DFT results

r2SCAN run on Sr4IrAu (space group P4/mmm) finished: D(E) averaged from about 0.2 eV below to about 0.2 eV above EF = 0.209 states/eV per atom
r²SCAN+D3(BJ) run on WReSe₄ (space group Pmmn), 2D form, 2 layers thick finished: D(E) averaged from about 0.2 eV below to about 0.2 eV above EF = 0.420 states/eV per atom
LDA run on ZrNb₄Mn₅ (space group P4/mmm) finished: D(E) averaged from about 0.2 eV below to about 0.2 eV above EF = 0.630 states/eV per atom
optB86b-vdW run on (1 0 0)-oriented Y₂Pd₂In surface (space group P4/mbm), 7.7 Å thick film finished: D(E) averaged from about 0.2 eV below to about 0.2 eV above EF = 0.671 states/eV per atom
HSE06 run on HfPd₅Cu₂ (space group I4/mmm) finished: D(E) averaged from about 0.2 eV below to about 0.2 eV above EF = 0.187 states/eV per atom
r²SCAN+SOC run on (1 0 0)-oriented La₂PtGa surface (space group P2₁/m), 5.7 Å thick film finished: D(E) averaged from about 0.2 eV below to about 0.2 eV above EF = 0.943 states/eV per atom
HSE06 run on (1 0 0)-oriented TlFeS₂ surface (space group C2/m), 5.0 Å thick film finished: D(E) averaged from about 0.2 eV below to about 0.2 eV above EF = 0.110 states/eV per atom, spin polarisation near the Fermi level = 100 %, largest single-site spin moment (m_max) = 2.866 μ_B
HSE06 run on (0 0 1)-oriented Ti₃Ni surface (space group Cmcm), 8.2 Å thick film finished: D(E) averaged from about 0.2 eV below to about 0.2 eV above EF = 0.898 states/eV per atom
HSE06 run on TiCo, (001) surface slab, roughly 8 Å in thickness, outermost Co sites occupied by Ir finished: D(E) averaged from about 0.2 eV below to about 0.2 eV above EF = 0.353 states/eV per atom
PBEsol run on (1 1 0)-oriented LaYAgAl surface (space group P4mm), 5.0 Å thick film finished: D(E) averaged from about 0.2 eV below to about 0.2 eV above EF = 1.276 states/eV per atom
LDA run on AuZnGe (space group F-43m) finished: D(E) averaged from about 0.2 eV below to about 0.2 eV above EF = 0.292 states/eV per atom, Fermi velocity averaged over the Fermi surface = 10.42 10⁵ m/s
r2SCAN run on (0 0 1)-oriented B19 VPt surface (space group Pmma), 14.2 Å thick film finished: D(E) averaged from about 0.2 eV below to about 0.2 eV above EF = 1.127 states/eV per atom
r2SCAN run on Mg₃Y₃AgZn₂ (space group P6̄2m) finished: D(E) averaged from about 0.2 eV below to about 0.2 eV above EF = 0.758 states/eV per atom
N12 run on YFeIrSi2 (space group I-4m2) finished: D(E) averaged from about 0.2 eV below to about 0.2 eV above EF = 0.438 states/eV per atom
LDA run on (1 1 0)-oriented Ti₅Ru₄Ga surface (space group P4/mmm), 6.5 Å thick film finished: D(E) averaged from about 0.2 eV below to about 0.2 eV above EF = 0.941 states/eV per atom
HSE06 run on (1 0 0)-oriented MnAuZn₂ surface (space group I4̄m2), 6.0 Å thick film finished: D(E) averaged from about 0.2 eV below to about 0.2 eV above EF = 0.305 states/eV per atom, largest single-site spin moment (m_max) = 4.591 μ_B
r2SCAN run on rock-salt CeO finished: D(E) averaged from about 0.2 eV below to about 0.2 eV above EF = 0.968 states/eV per atom, Fermi velocity averaged over the Fermi surface = 2.093 10⁵ m/s
HSE06 run on (0 0 1)-oriented Co₂Cu₂Al surface (space group I4/mmm), 21.3 Å thick film finished: D(E) averaged from about 0.2 eV below to about 0.2 eV above EF = 0.248 states/eV per atom, spin polarisation near the Fermi level = 1.83 %, largest single-site spin moment (m_max) = 1.689 μ_B
PBEsol run on Sr3CaZn2 (space group P4mm), (110) surface, 8.1 Å film (remark: doubtful) finished: D(E) averaged from about 0.2 eV below to about 0.2 eV above EF = 0.910 states/eV per atom
r2SCAN run on Co5Ni2, (001) film, about 11 Å thick ({210} on the underlying cubic axes), with Cu for the outermost Co finished: D(E) averaged from about 0.2 eV below to about 0.2 eV above EF = 0.848 states/eV per atom, spin polarisation near the Fermi level = -65.08 %, largest single-site spin moment (m_max) = 1.994 μ_B
HSE06 run on Mn₂Fe₅Al (space group I4/mmm) (remark: doubtful: the run may have ended in a false, metastable or unconverged electronic or spin state) finished: D(E) averaged from about 0.2 eV below to about 0.2 eV above EF = 0.333 states/eV per atom, spin polarisation near the Fermi level = -49.52 %, largest single-site spin moment (m_max) = 2.838 μ_B
HSE06 run on Co₃PtPd₂, (100) surface slab, thickness t ≈ 11 Å (ordered-cell indices), Cu substitution at the outermost Pd sites finished: D(E) averaged from about 0.2 eV below to about 0.2 eV above EF = 0.276 states/eV per atom, spin polarisation near the Fermi level = -19.39 %, largest single-site spin moment (m_max) = 2.333 μ_B
PBEsol run on (1 0 0)-oriented TiRhPtZn surface (space group I4̄m2), 4.0 Å thick film finished: D(E) averaged from about 0.2 eV below to about 0.2 eV above EF = 0.698 states/eV per atom
r2SCAN run on (112̄0)-oriented VW₂CN₂ surface (space group P6̄m2), 4.3 Å thick film finished: D(E) averaged from about 0.2 eV below to about 0.2 eV above EF = 0.770 states/eV per atom
HSE06 run on RbPdF₆ (space group R3̄m) (remark: doubtful: the cells may be in different spin or electronic states, so their differences needn't come from the stated change) finished: D(E) averaged from about 0.2 eV below to about 0.2 eV above EF = 0.737 states/eV per atom
LDA run on InGa2Sn (space group P4/nmm), (100) surface, 4.9 Å film (remark: doubtful) finished: D(E) averaged from about 0.2 eV below to about 0.2 eV above EF = 0.533 states/eV per atom
r2SCAN run on (101̄0)-oriented Ti₂PtAl₃ surface (space group P6₃/mmc), 13.4 Å thick film finished: D(E) averaged from about 0.2 eV below to about 0.2 eV above EF = 0.581 states/eV per atom, spin polarisation near the Fermi level = -22.42 %, largest single-site spin moment (m_max) = 0.945 μ_B
r2SCAN run on Y2Cu2Ga (space group C2/c), (100) surface, 9.1 Å film finished: D(E) averaged from about 0.2 eV below to about 0.2 eV above EF = 0.800 states/eV per atom
PBEsol run on MgCu5 (space group R32), (10-10) surface, 5.2 Å film finished: D(E) averaged from about 0.2 eV below to about 0.2 eV above EF = 0.418 states/eV per atom
HSE06 run on ZrSbSe (space group Immm) finished: D(E) averaged from about 0.2 eV below to about 0.2 eV above EF = 0.150 states/eV per atom
PBEsol run on TiMoAl₄, (001) surface slab, ~12 Å thick ({001} of the parent tetragonal lattice), outermost Ti replaced by Cu finished: D(E) averaged from about 0.2 eV below to about 0.2 eV above EF = 0.804 states/eV per atom
PBEsol run on TiNb₃C₂P₂ (space group P3m1) finished: D(E) averaged from about 0.2 eV below to about 0.2 eV above EF = 0.271 states/eV per atom, Hill shear modulus = 153.6 GPa, VRH Young's modulus = 377.5 GPa, elastic modulus C11 = 388.0 GPa, elastic modulus C12 = 121.2 GPa, elastic modulus C13 = 167.5 GPa